Compound	Theory	Interfacial energy [J m⁻²]
Ga/Si(110) Schottky contact	DFT-r2SCAN	0.81